Simulation summary

Formula; Symmetry; Functional; Result
Tm3Ni7B2; P63/mmc; r2SCAN meta-GGA; "unscreened plasma energy of free electrons 2.84 eV; least unscreened plasma energy over polarisations 2.44 eV; lowest plasmon 10.98 eV; plasmonic quality −ε1/ε2 at 633 nm 0.21; sunlight absorbed by an opaque piece 40 %; daylight through a 10 nm film 24 %"
beta-Cu3V2O8; -; r2SCAN meta-GGA; "elastic constant (C44) 45.5 GPa; elastic constant (C55) 40.1 GPa; elastic constant (C66) 65.3 GPa; elastic constant (C15) -29.2 GPa; elastic constant (C25) -11.0 GPa; elastic constant (C35) -5.7 GPa"
BaNiCuP2; I-4m2; r2SCAN meta-GGA; "interband ε2 (3 eV) 5.6; interband ε2 (5 eV) 8.7"
Zr2Zn3Ga; Fmmm; r2SCAN meta-GGA; "nearest neighbours (Zn–Zn) 2.45 Å; nearest neighbours (Zn–Ga) 2.47 Å; nearest neighbours (Zr–Zn) 2.93 Å; nearest neighbours (Zr–Ga) 2.95 Å"
MgCuAg; P4/nmm; r2SCAN meta-GGA; "interband ε2 (0.5 eV) 90; interband ε2 (0.75 eV) 31; interband ε2 (1 eV) 17; interband ε2 (1.25 eV) 9.2; interband ε2 (1.5 eV) 4.6; interband ε2 (2 eV) 3.5"
PdAu3Al; C2/m; r2SCAN meta-GGA; volume 16.4 Å³ per atom
BaAu2Ge2; P4/nmm; r2SCAN meta-GGA; resistivity times mean free path along worst axis 36.8 ×10⁻¹⁶ Ω m²
VNiRhGa; I-4m2; r2SCAN meta-GGA; "field gradient Vzz (V) 3.40 ×10²¹ V/m²; field gradient's asymmetry (V) 0.00; quadrupole coupling size (V) 4.28 MHz; highest NQR line (V) 0.917 MHz; field gradient Vzz (Ni) -0.98 ×10²¹ V/m²; field gradient's asymmetry (Ni) 0.00"
Li3AmTe3; R-3; r²SCAN+rVV10; formation energy -1.21 eV per atom
NaCuHg2F8; Cmmm; r2SCAN meta-GGA; "electron density of states mass 6.8 m_e; effective density of conduction states at 300 K 4.4e+20 per cm³; distance to the next conduction band of its spin 0.28 eV; hole mass 6.3 m_e; hole density of states mass 9.7 m_e; effective density of valence states at 300 K 7.6e+20 per cm³"
C9H7ClF3NO4S; P-1; r²SCAN+rVV10; nearest neighbours (C–Cl) 1.74 Å
BiCoPdO6; P-31c; r²SCAN+U; "plasma frequency 0.64 eV; rms Fermi velocity 1.51 ×10⁵ m/s; resistivity times mean free path 255 ×10⁻¹⁶ Ω m²; lowest plasma frequency 0.56 eV; highest plasma frequency 0.78 eV; resistivity times mean free path along best axis 200 ×10⁻¹⁶ Ω m²"
VCrPt3; C2/c; r2SCAN meta-GGA; "plasma frequency 2.46 eV; rms Fermi velocity 2.24 ×10⁵ m/s; resistivity times mean free path 21.0 ×10⁻¹⁶ Ω m²; lowest plasma frequency 2.06 eV; highest plasma frequency 3.09 eV; resistivity times mean free path along best axis 16.2 ×10⁻¹⁶ Ω m²"
K2CuCrSe4; Fddd; HSE06 hybrid DFT; theoretical band gap 0.31 eV
Ca3YS4; Cmmm; r2SCAN meta-GGA; "unscreened plasma energy of free electrons 3.55 eV; least unscreened plasma energy over polarisations 3.33 eV; lowest plasmon 1.67 eV; interband onset 4.07 eV; width of clear window above plasmon 2.40 eV; sunlight absorbed by an opaque piece 65 %"
Tl2Mg3Cl8; C2/m; r²SCAN shifted to the HSE06 gap + SOC; "onset of direct absorption at 1 per μm 5.02 eV; theoretical onset above band gap 0.18 eV; onset of direct absorption at 10 per μm 5.16 eV; direct absorption at 589 nm 0.00 per μm; efficiency of an ideal solar cell 0.5 μm thick by direct absorption 0.0 %"
Rb3CaCe3S8; R-3m; r²SCAN+rVV10; volume 29.9 Å³ per atom
K2Zr(BO3)2; R-3m; HSE06 hybrid DFT; theoretical band gap 5.30 eV
Sc4CoPt; C2/c; r2SCAN meta-GGA; "sizes of spin moments (with spin-orbit coupling, Sc) 0.16 μB; sizes of spin moments (with spin-orbit coupling, Co) 0.52 μB"
BaSrMgTe3; Pnma; r²SCAN+rVV10; formation energy -1.70 eV per atom
TaNi4B2; Cmmm; r2SCAN meta-GGA; "elastic constant (C44) 155 GPa; elastic constant (C55) 202 GPa; elastic constant (C66) 154 GPa"
Mo3Te4Se2; P3m1; r²SCAN + SOC; "valence spin splitting 14 meV; conduction spin splitting 16 meV"
Sr2NpTiO6; C2/m; r²SCAN+U; "field gradient Vzz (Sr) -4.71 ×10²¹ V/m²; field gradient's asymmetry (Sr) 0.59; quadrupole coupling size (Sr) 34.8 MHz; highest NQR line (Sr) 5.63 MHz; field gradient Vzz (Ti) -0.63 ×10²¹ V/m²; field gradient's asymmetry (Ti) 0.11"
Ba2CeYO6; P21/c; r2SCAN meta-GGA; "plasma frequency 1.80 eV; rms Fermi velocity 1.99 ×10⁵ m/s; resistivity times mean free path 32.5 ×10⁻¹⁶ Ω m²; lowest plasma frequency 1.77 eV; highest plasma frequency 1.83 eV; resistivity times mean free path along best axis 31.7 ×10⁻¹⁶ Ω m²"